Calculated properties

Compound, Space group, Case, Functional, Result
LiLa2AgO2Se2, "P-4m2, No. 115", in the LiLa2AgO2S2 lattice, DFT (PBEsol), computed bandgap 2.1 eV
Ga4AlAs3Sb2, Imm2, at 1 GPa, MACE-MPA-0 (machine-learned potential), V/N 25 Å^3/atom
La2Pd2Au3, C2/m, +0.75% biaxial strain in the (010) plane, r2SCAN meta-GGA, largest Au–ligand distance in the first coordination shell 3.301 Å; strain component in the direction normal to (010) -0.963 %
CrRh5, "P4/mmm, No. 123", uniaxial [100] strain of -1.2%, DFT (PBEsol), computed bandgap 0.0 eV